Mo-doped Σ3 (112)[1-10] symmetric tilt grain boundary in bcc W (solute at the W site with the most free volume, 1 atom per 0.74 nm²) was studied in r2SCAN meta-GGA (remark: this method missed its lab check), where its solute binding energy relative to a substitutional site in bulk W, negative if bound equals 0.00 eV.
interfacial Al at coincident W(001)/TiN(001) (most open W site substituted (one solute per 0.80 nm²), 8:9 commensurate cells, misorientation 45°, TiN strains -0.2% and -0.2%) was studied in r2SCAN meta-GGA (remark: not checked against measurements; an idealized interface, with no sites tried inside the TiN), where its solute binding energy relative to a substitutional site in bulk W, negative if bound equals 0.10 eV.